Calculated properties

PBEsol ΔSCF on r²SCAN+rVV10 geometries predicts that an As atom (in AsH2; bonded to 2 H, and to Si of the surface) of reacted AsH3 (split into AsH2 (on Si) and H (on Si)) on bare Si0.5Ge0.5(100), with buckled dimers (p(2×2)) (coverage 0.82 per nm²) (remark: its lab check passed, but had no case like this; one random arrangement of the alloy; its calibration, in a metal, may not carry over; other products may be lower) has an As 3d5/2 core-level binding energy (CLBE, from the surface's pre-adsorption vacuum level, aligned to one measured peak) of 46.20 eV.
r²SCAN ΔSCF on r²SCAN+rVV10 geometries predicts that a surface As atom (bonded to 3 Ga, and to Pt of the adsorbate; 0.2 Å below the adsorbate-free surface's top heavy atom) beside intact adsorbed Pt(MeCp)Me3 on clean (110) surface of GaAs (surface coverage 0.74 nm⁻²) (remark: its lab check passed, but had no case like this; partly dissociated, with a bond stretched by over 18%; its calibration, in a metal, may not carry over) has an As 3d5/2 core-level binding energy (CLBE, from the surface's pre-adsorption vacuum level, aligned to one measured peak) of 45.75 eV.